Simulation summary

Calculations on initially bare α-Al2O3(0001), after adsorbing 2.9 HF per nm² (1.37 nm² cell) with r2SCAN+rVV10 (remark: from a provisional projection) yield a mean H-O ICOHP (added H bonded to 1 O) of -9.16 eV and a mean H-O bond order ICOBI (added H bonded to 1 O) of 0.77.
Calculations on H/ZnO(10-10) (wurtzite, 4.5 H nm⁻² on the clean surface) (1.34 nm^2 surface supercell) with r2SCAN+rVV10 (remark: from a provisional projection) yield a mean H-O ICOHP (added H bonded to 1 O) of -9.22 eV and a mean H-O bond order ICOBI (added H bonded to 1 O) of 0.78.
Calculations on initially bare α-quartz SiO2(0001), closed by siloxane bridges, after adsorbing 2.8 HF per nm² (1.44 nm² cell) with r2SCAN+rVV10 (remark: a rebuilt layer, which a real surface needn't reach; from a provisional projection) yield a mean H-O ICOHP (added H bonded to 1 O) of -9.61 eV and a mean H-O bond order ICOBI (added H bonded to 1 O) of 0.74.